Computed values

## Ca-doped BaZrO3 perovskite (1 Ca replacing Ba per 8 f.u.), stress-free, space group Pm
DFT (PBEsol) results
remark: not checked against measurements
calculated bandgap: 3.31 eV